Simulation summary

At the PET-OMat-S (machine-learned potential) level, MgTiCuIn (No. 99) shows a volume of 18 Å³/atom.
At the PBEsol+D3(BJ) level, HgTe (F-43m) (-1.5% uniaxial strain along [110]) shows an energy relative to the unstrained cell of 0.837 meV/atom and a uniaxial stress, positive in tension of -0.553 GPa.
According to DFT-HSE06, Hg2Zn3STe4 (No. 160) has a calculated band gap of 0.5 eV.
At the DFT-r2SCAN level, In3BN2P2 (P-4m2) shows a formation energy of 0.0 eV/atom.
According to HSEsol+SOC, Ca2Au2PSb (P3m1) (at 3 GPa) has a volume of 21 Å³/atom.
At the optB86b-vdW level, ZrNi2Si2 (No. 139) (-1.5% isotropic strain within the (110) plane) shows a density of states within about 0.2 eV of the Fermi level of 0.562 states/eV per atom, an energy relative to the unstrained cell of 6.336 meV/atom and a mean in-plane stress, positive in tension of -4.926 GPa.
At the DFT-r2SCAN level, HfTaGaC (No. 164) (+1% isotropic strain within the (11-20) plane) shows a density of states within about 0.2 eV of the Fermi level of 0.278 states/eV per atom, an energy relative to the unstrained cell of 3.359 meV/atom and a mean in-plane stress, positive in tension of 3.570 GPa.
At the SevenNet-l3i5 (machine-learned potential) level, CaPdAg4 (No. 216) (+1% isotropic strain within the (111) plane) (remark: without LO-TO splitting) shows a highest zone-center phonon frequency of 231 cm-1.
According to PET-OMAD-S (machine-learned potential), Ga2AlP2Sb (No. 119) has a bulk modulus of 68 GPa.
At the revTPSS level, Pd3Cd (No. 221) (remark: doubtful) shows a mean Fermi velocity of 3.403 10⁵ m/s.
According to DFT-HSE06, La2Cu2Sn (No. 71) has a calculated band gap of 0.0 eV.
At the HSEsol level, GeSi2 (I41/amd) (+1.6% biaxial strain in the (001) plane) shows a calculated band gap of 0.7 eV.
According to rev-vdW-DF2, BaSrPt2Ge6 (Amm2) (-1% uniaxial strain along [001]) has a density of states within about 0.2 eV of the Fermi level of 0.328 states/eV per atom, an energy relative to the unstrained cell of 0.579 meV/atom and a uniaxial stress, positive in tension of -0.906 GPa.
At the DFT-PBEsol level, CsCuClI (No. 63) shows a mean electron effective mass of 0.28 m_e.
At the DFT-r2SCAN level, RbMgBi (P4/nmm) (-2.25% biaxial strain in the (110) plane) (remark: without LO-TO splitting) shows a highest zone-center phonon frequency of 249 cm-1.
According to DFT-PBEsol, MgCu2SiSe4 (No. 121) has a bulk modulus of 68 GPa.